First-principles data

* W3MoSSe7 (Pm), neutral Se vacancy (site 3 of 7), 24-atom cell, from the pure elements: r2SCAN+SOC (remark: doubtful: it includes the strain energy of another functional's geometry) formation enthalpy 3.0 eV